Formula & Symmetry & System & Functional & Result \\
\hline
Li3Sc & Immm & - & DFT-PBEsol & avg. distance from Li to its 12 NNs 3.091 Å \\
ordered MoS$_{0.75}$Te$_{1.25}$ & No. 8 & Cl substitutional on S (Cl$_{S}$) (site 3 of 3), on 1 of 6 sublattice sites & r2SCAN+rVV10 & a-axis lattice constant 28.10 Å; b 3.420 Å; lattice parameter c 5.896 Å; average bond length at the dopant site (3 nearest neighbors) 2.527 Å; lattice volume change on a per-atom basis 0.480 % \\